orthorhombic BaAl4O7 (barium aluminum oxide) (Pnma, orthorhombic) / r2SCAN / Bader volume averaged over Ba sites: 26.7 Å3 / Bader volume averaged over Al sites: 3.5 Å3 / Bader volume averaged over O sites: 17.3 Å3
Zr5SnSb2 (I4/mcm) / r2SCAN / density of states at the Fermi energy including spin-orbit interaction: 0.78 per eV per atom
rhombohedral ZnSe (zinc selenide) (R3m, rhombohedral) / r2SCAN shifted to the HSE06 gap / real part of the refractive index at 589 nm with the electric field perpendicular to c: 2.62 / refractive index nc at 589 nm: 2.63 [expt.: ZnSe (F-43m): refractive index 2.41 (infrared), refractive index 2.42 (infrared)]
MnFeSe4 (C2/m) / HSE06 / calculated Eg: 0.0 eV
tetragonal Ba2Pb2Cu2TaO8Cl (P4/mmm, tetragonal) / HSE06 / calculated direct gap Eg^dir: 2.52 eV
rhombohedral Y8SiAs3Te4 (R-3m, rhombohedral) / r2SCAN+rVV10 / bulk modulus B: 73 GPa
trigonal PmH2Br (P-3m1, trigonal) / r2SCAN+rVV10 / mh* (ab plane): 0.19 m_0
Sr3CrTi2O9 (C2/m) / r2SCAN+U / electron effective mass me* along the b direction: 0.49 m_0 / electron effective mass along an axis tilted 20 degrees from [101]: 0.66 m_0
orthorhombic Sr-Ca-Ga compound SrCaGa (Pnma, orthorhombic) / r2SCAN / Sr 4d projected DOS at the Fermi level (states/eV per Sr atom): 0.43 / Ca 3d projected DOS at the Fermi level (states/eV per Ca atom): 0.39 / Ga 4s projected DOS at the Fermi level (states/eV per Ga atom): 0.008 / Ga 4p projected DOS at the Fermi level (states/eV per Ga atom): 1.07
tetragonal Pd6AgSb (palladium silver antimonide) (P4/mmm, tetragonal) / r2SCAN / N(EF): 0.72 per eV per atom
Er2Mo2C3 (C2/m) / r2SCAN / distance between the nearest molybdenum and carbon atoms: 2.02 Å / distance between the nearest erbium and carbon atoms: 2.39 Å
triclinic C28H28CuN2O8 (P-1, triclinic) / r2SCAN+rVV10 shifted to the HSE06 gap / n∞: 1.72 / ε_inf: 2.97 / real part of the complex refractive index at 589 nm: 1.76 / double refraction at long wavelengths: 0.215 / Δn at 589 nm: 0.236 / Vd: 26
tetragonal RbBa2Cr2F11 (rubidium barium chromium fluoride) (I4/mmm, tetragonal) / r2SCAN+U / Ba quadrupolar coupling magnitude: 16.2 MHz / maximum barium nuclear quadrupole resonance (NQR) frequency: 8.11 MHz / EFG tensor eigenvalue Vzz for Cr: 0.80 ×10²¹ V/m² / η of the EFG at Cr: 0.00 / Cr quadrupolar coupling magnitude: 2.90 MHz / maximum chromium nuclear quadrupole resonance (NQR) frequency: 1.45 MHz
orthorhombic Sc2SeS2 (Immm, orthorhombic) / r2SCAN / stiffness coefficient c11: 134 GPa / stiffness coefficient c12: 31.2 GPa / stiffness coefficient c13: 29.5 GPa / stiffness coefficient c22: 167 GPa / stiffness coefficient c23: 33.0 GPa / stiffness coefficient c33: 81.0 GPa
monoclinic Ag-Zn-Ga compound AgZn4Ga3 (C2/m, monoclinic) / r2SCAN / stiffness coefficient c44: 5.4 GPa / stiffness coefficient c55: 27.0 GPa / stiffness coefficient c66: 2.9 GPa / stiffness coefficient c15: -23.6 GPa / stiffness coefficient c25: 6.9 GPa / stiffness coefficient c35: -32.1 GPa
rhombohedral Ca2YSbO6 (R3, rhombohedral) / r2SCAN / rate of change of the band gap with pressure: 59.0 meV/GPa / calculated volume deformation potential of the band gap aV: -8.20 eV / calculated direct-gap volume deformation potential aV: -8.82 eV / bulk modulus −V(∂P/∂V): 139 GPa
Cs3USe4 (P2/c) / HSE06 / calculated Eg: 2.0 eV
tetragonal CsLi2Ca2Br7 (cesium lithium calcium bromide) (I4/mmm, tetragonal) / r2SCAN+rVV10 shifted to the HSE06 gap / photon energy at which the direct absorption coefficient reaches 1 μm⁻¹: 5.96 eV / calculated energy difference ΔE (absorption onset minus band gap): 0.16 eV / photon energy at which the direct absorption coefficient reaches 10 μm⁻¹: 6.27 eV / direct contribution to the absorption coefficient at 589 nm: 0.00 per μm / maximum theoretical PV efficiency for a 0.5-micrometer-thick absorber (direct absorption only): 0.0 %
tetragonal K3TcH8 (potassium technetium hydride) (I-42m, tetragonal) / r2SCAN shifted to the HSE06 gap / real part of the refractive index at 589 nm with the electric field perpendicular to c: 1.82 / refractive index nc at 589 nm: 1.80
rock-salt ScSe (Fm-3m, cubic) / r2SCAN / reflectivity for light of wavelength 450 nm: 5 % / reflectivity for light of wavelength 550 nm: 46 % / reflectivity for light of wavelength 633 nm: 64 % / reflectivity for light of wavelength 650 nm: 67 %
tetragonal RbNa2BN2 (I4/mmm, tetragonal) / HSE06 / calculated direct gap Eg^dir: 3.69 eV / calculated electronic band gap Eg with SOC included: 3.19 eV
Y2Pt4GaAl3 (P-4m2) / r2SCAN / Bader volume averaged over Y sites: 15.4 Å3 / Bader volume averaged over Pt sites: 29.1 Å3 / Bader volume averaged over Ga sites: 14.3 Å3 / Bader volume averaged over Al sites: 6.8 Å3
ZrTa3N6 (P21/m) / r2SCAN / N(EF): 0.17 per eV per atom
orthorhombic Sr2Rh2Ge (strontium rhodium germanide) (Fdd2, orthorhombic) / r2SCAN / Rh 4d orbital occupancy per atom: 8.7 / occupied Rh 4d band center relative to the Fermi level: -1.93 eV / Ge 4s orbital occupancy per atom: 1.5 / occupied Ge 4s band center relative to the Fermi level: -8.94 eV / Ge 4p orbital occupancy per atom: 3.2 / occupied Ge 4p band center relative to the Fermi level: -2.92 eV